HSE06 run on hexagonal gallium nitride, nearest-neighbor V_Ga–V_N pair, μ_tot(q = +1) = 1 μB, μ_tot(q = 0) = 0 μB (remark: the carrier changes its orbital on the way; such barriers missed their lab check, and real ones can be far lower) finished: Eb,n (classical, CC diagram, q = +1 before capture) = 0.68 eV, activation barrier for capture of an electron at charge +1, Marcus model = 0.79 eV, ΔEb for h⁺ capture (Marcus), initial charge state 0 = 0.16 eV
r²SCAN run on amorphous InGaZnO4 (cooled at 3 K/ps), Ga atom (bonded to 4 O; 3.33 Å from the defect) at an O vacancy holding one H (charge +1; as H on metal; the missing O was bonded to 2 In and 1 Ga; nearest metals Ga at 1.9 Å, In at 2.0 Å, In at 2.4 Å, Ga at 3.3 Å and Zn at 3.4 Å) (remark: not checked against measurements; a learned potential made the glass; without the cell's charged background, about 0.2 eV higher per unit of positive charge; with the core hole its sign may differ) finished: initial-state chemical shift of the Ga 1s binding energy from its mean in the defect-free film = 0.10 eV, initial-state Ga 1s core-level binding energy shift relative to the same atom in the defect-free structure = 0.04 eV